Simulation summary

We ran ωB97M-V//r2SCAN+rVV10 on ClF$_{3}$ on an a-Al$_{2}$O$_{3}$ slab with a surface density of 7.2 F per nm² (coverage 0.90 per nm², intact) (remark: not checked against measurements; partly dissociated, with a bond stretched by over 18%; one small patch, and a learned potential made the glass; the surface is metastable, as it has a lower form; a bond of the surface opens) and found that its ΔE$_{ads}$ (negative means binding) is -1.45 eV.
We ran r2SCAN+rVV10//rev-vdW-DF2 on H2 adsorbed on Rh(111) (remark: the same calculation in rev-vdW-DF2 missed its lab check; the slab's lower magnetic state isn't used) and found that its binding energy to the surface (negative if bound) is -0.65 eV.
When Hf(NEt2)4 adsorbed on amorphous Si3N4 with 4.3 NH2 and 4.3 NH per nm² (coverage 0.43 per nm², intact) is calculated with rev-vdW-DF2//r2SCAN+rVV10 (remark: not checked against measurements; one small patch, and a learned potential made the glass; the surface is metastable, as it has a lower form), the ΔE$_{ads}$ (negative means binding) is -0.96 eV.
When WOF$_{4}$ adsorbed on the α-cristobalite SiO$_{2}$ (101) surface (4.9 single silanols nm⁻²) (coverage 0.61 per nm², intact) is calculated with RPBE-D3//r2SCAN+rVV10 (remark: the same calculation in r2SCAN+rVV10 missed its lab check), the ΔE$_{ads}$ (negative means binding) is -0.81 eV.
When ClF$_{3}$ on an AlN(0001) slab with NH$_{2}$ on three out of four top Al atoms and NH$_{3}$ on the others (coverage 1.00 per nm², intact) is calculated with RPBE-D3//r2SCAN+rVV10 (remark: not checked against measurements; the slab has an unscreened polarization field; at best metastable, as a reacted form is lower in r2SCAN+rVV10), the ΔE$_{ads}$ (negative means binding) is -0.91 eV.
We ran r2SCAN+rVV10 on SiHMe3 adsorbed on Mo(110), with half a layer of O in threefold hollows (2×1) (coverage 0.89 per nm², intact) (remark: not checked against measurements; at best metastable, as a reacted form is lower in r2SCAN+rVV10) and found that its ΔE$_{ads}$ (negative means binding) is -0.94 eV.
When AlMe2Cl adsorbed on Ir(111), with a quarter layer of O in fcc hollows (2×2) (coverage 0.98 per nm², intact) is calculated with r2SCAN+rVV10 (remark: not checked against measurements; counts from the monomer, though the vapour can be largely dimers; at best metastable, as a reacted form is lower in r2SCAN+rVV10), the ΔE$_{ads}$ (negative means binding) is -2.19 eV.
When SiMe2(NMe2)2 adsorbed on a free monolayer of WSe2 (coverage 0.66 per nm², intact) is calculated with RPBE-D3//r2SCAN+rVV10 (remark: not checked against measurements), the ΔE$_{ads}$ (negative means binding) is -0.64 eV.
We ran optB88-vdW//rev-vdW-DF2 on cyclo[CH2CH2CH2CH2CHCH] adsorbed on Al-terminated γ-TiAl(110) (remark: the same calculation in rev-vdW-DF2 missed its lab check) and found that its binding energy to the surface (negative if bound) is -0.64 eV and its formation energy relative to CH$_{4}$(g) and H$_{2}$(g) is 4.57 eV.
When the Mo$_{2}$N(001) slab (β phase, Mo/N termination) with NH$_{3}$ adsorbed is calculated with r2SCAN+rVV10//rev-vdW-DF2 (remark: the same calculation in rev-vdW-DF2 missed its lab check; the program warned about an electronic state), the binding energy to the surface (negative if bound) is -1.35 eV.
We ran ωB97M-V//r2SCAN+rVV10 on AlCl₃ adsorbate on bixbyite Y₂O₃(111) bearing 9.3 F per nm² from fluorination (not dissociated, surface concentration 0.52E14 cm-2) (remark: not checked against measurements; one of several forms of this termination; counts from the monomer, though the vapour can be largely dimers) and found that its ΔE$_{ads}$ (negative means binding) is -3.35 eV.
We ran HSE06-D3//r2SCAN+rVV10 on BuNH2 adsorbed on Si(100)-(2×1), with one H on each dimer atom (coverage 0.85 per nm², intact) (remark: not checked against measurements) and found that its ΔE$_{ads}$ (negative means binding) is -0.42 eV.
We ran RPBE-D3//r2SCAN+rVV10 on trisilylamine adsorbed on bare β-Ga2O3(010) (coverage 0.73 per nm², intact) (remark: not checked against measurements; the surface is metastable, as it has a lower form; at best metastable, as a reacted form is lower in r2SCAN+rVV10) and found that its ΔE$_{ads}$ (negative means binding) is -1.41 eV.
When Sn(NMe2)4 adsorbed on Si0.5Ge0.5(100)-(2×1), with one Cl on each dimer atom (coverage 0.82 per nm², intact) is calculated with HSE06-D3//r2SCAN+rVV10 (remark: not checked against measurements; the gap nearly closes, so it's sensitive to the cell and method; one random arrangement of the alloy), the ΔE$_{ads}$ (negative means binding) is -0.63 eV.
We ran optB88-vdW//rev-vdW-DF2 on SiO/t-MoSi$_{2}$(112) (Si-terminated) (remark: the same calculation in rev-vdW-DF2 missed its lab check; the surface itself rearranges) and found that its binding energy to the surface (negative if bound) is -2.32 eV and its formation energy w.r.t. H$_{2}$O(g) + SiH$_{4}$(g) + H$_{2}$(g) is -1.09 eV.
When C$_{6}$H$_{6}$/t-WSi$_{2}$(112) (Si-terminated) is calculated with r2SCAN+rVV10//rev-vdW-DF2 (remark: the same calculation in rev-vdW-DF2 missed its lab check), the binding energy to the surface (negative if bound) is -1.11 eV and the formation energy relative to CH$_{4}$(g) and H$_{2}$(g) is 6.16 eV.
When acetic acid adsorbed on fluorinated monoclinic ZrO2(-111), with 18.0 F per nm² (coverage 0.75 per nm², intact) is calculated with ωB97M-V//r2SCAN+rVV10 (remark: not checked against measurements; the surface is metastable, as it has a lower form; a bond of the surface opens), the ΔE$_{ads}$ (negative means binding) is -1.46 eV.
We ran r2SCAN+rVV10//rev-vdW-DF2 on cyclo[C(CH2)CHCHCHCH] adsorbed on Ru(0001) (remark: the same calculation in rev-vdW-DF2 missed its lab check) and found that its binding energy to the surface (negative if bound) is -4.25 eV and its formation energy relative to CH$_{4}$(g) and H$_{2}$(g) is 4.59 eV.
We ran rev-vdW-DF2 on tricarbonyl(1,3-cyclohexadiene)ruthenium adsorbed on bare Co(0001) (coverage 1.19 per nm², intact) (remark: the same calculation in r2SCAN+rVV10 missed its lab check) and found that its ΔE$_{ads}$ (negative means binding) is -2.71 eV.
We ran rev-vdW-DF2//r2SCAN+rVV10 on PH$_{3}$ adsorption on fluorinated rutile-phase SnO$_{2}$(110) (4.7 F_t and 4.7 F_br per nm²) (coverage 0.78 per nm², intact) (remark: not checked against measurements; depends on the slab's thickness; at best metastable, as a reacted form is lower in r2SCAN+rVV10) and found that its ΔE$_{ads}$ (negative means binding) is -0.47 eV.
When C$_{2}$H$_{6}$/m-HfO$_{2}$($\bar{1}$11) (clean surface) (coverage 0.76 per nm², intact) is calculated with HSE06-D3//r2SCAN+rVV10, the ΔE$_{ads}$ (negative means binding) is -0.45 eV.
When CH$_{3}$CHNCH$_{3}$/RuSi(110) (CsCl-type, Ru/Si-terminated) is calculated with r2SCAN+rVV10//rev-vdW-DF2 (remark: the same calculation in rev-vdW-DF2 missed its lab check), the binding energy to the surface (negative if bound) is -1.22 eV and the formation energy w.r.t. CH$_{4}$(g) + NH$_{3}$(g) + H$_{2}$(g) is 2.68 eV.
When Si(nPr)Cl3 adsorbed on 4H-SiC(0001), with one OH on each top Si atom (coverage 1.02 per nm², intact) is calculated with RPBE-D3//r2SCAN+rVV10 (remark: not checked against measurements; an idealized termination), the ΔE$_{ads}$ (negative means binding) is -0.51 eV.
We ran r2SCAN+rVV10//rev-vdW-DF2 on CH$_{3}$F adsorbed on TiN(100) exposing both N and Ti atoms (remark: the same calculation in rev-vdW-DF2 missed its lab check) and found that its binding energy to the surface (negative if bound) is -0.49 eV and its formation energy w.r.t. CH$_{4}$(g) + HF(g) + H$_{2}$(g) is 0.71 eV.
When SiH3OCH(CH2N(CH3)2)(CH3) adsorbed on Ni-terminated δ-Ni2Si(100) (axes b < a < c) is calculated with rev-vdW-DF2 (remark: this method missed its lab check; some starts fell apart, so it may be short-lived), the binding energy to the surface (negative if bound) is -3.09 eV and the E$_{form}$ relative to CH$_{4}$, NH$_{3}$, H$_{2}$O, SiH$_{4}$ and H$_{2}$ gases is 0.74 eV.
When adsorbed Al(Me-amd)(CH$_{3}$)$_{2}$ on Al$_{3}$Sc(111) with Al/Sc termination (Me-amd: N,N'-dimethylacetamidinate) is calculated with r2SCAN+rVV10//rev-vdW-DF2 (remark: the same calculation in rev-vdW-DF2 missed its lab check), the binding energy to the surface (negative if bound) is -1.37 eV and the E$_{form}$ using solid Al and CH$_{4}$, NH$_{3}$ and H$_{2}$ gases as references is 3.88 eV.
When CH$_{3}$CH$_{2}$CH$_{2}$N(CH$_{3}$)CH$_{3}$ adsorbed on NiSi(111) exposing both Ni and Si atoms is calculated with RPBE//rev-vdW-DF2 (remark: the same calculation in rev-vdW-DF2 missed its lab check), the binding energy to the surface (negative if bound) is -0.21 eV and the formation energy w.r.t. CH$_{4}$(g) + NH$_{3}$(g) + H$_{2}$(g) is 4.54 eV.
We ran r2SCAN+rVV10//rev-vdW-DF2 on adsorbed Al(C$_{2}$H$_{5}$)$_{2}$F on Al-terminated RuAl(100) (remark: the same calculation in rev-vdW-DF2 missed its lab check) and found that its binding energy to the surface (negative if bound) is -2.36 eV and its E$_{form}$ using solid Al and CH$_{4}$, HF and H$_{2}$ gases as references is -0.54 eV.
When ZrCl$_{4}$ on a Ge(100)-(2×1) slab whose dimers each hold one OH and one H, with all OH on the same side of the row (coverage 0.78 per nm², intact) is calculated with RPBE-D3//r2SCAN+rVV10 (remark: not checked against measurements; at best metastable, as a reacted form is lower in r2SCAN+rVV10), the ΔE$_{ads}$ (negative means binding) is -1.21 eV.
We ran r2SCAN+rVV10//rev-vdW-DF2 on the Si-terminated C49-TiSi$_{2}$(021) slab (cell edges a < c < b) with adsorbed NH$_{3}$ (remark: the same calculation in rev-vdW-DF2 missed its lab check) and found that its binding energy to the surface (negative if bound) is -0.81 eV.
When EtSH adsorbed on bare Cu(100) (coverage 0.99 per nm², intact) is calculated with vdW-DF2 (remark: the same calculation in r2SCAN+rVV10 missed its lab check), the ΔE$_{ads}$ (negative means binding) is -0.56 eV.
When adsorbed CH$_{3}$F on Al-terminated Al$_{3}$Ti(110) is calculated with optB88-vdW//rev-vdW-DF2 (remark: the same calculation in rev-vdW-DF2 missed its lab check), the binding energy to the surface (negative if bound) is -0.28 eV and the formation energy w.r.t. CH$_{4}$(g) + HF(g) + H$_{2}$(g) is 0.80 eV.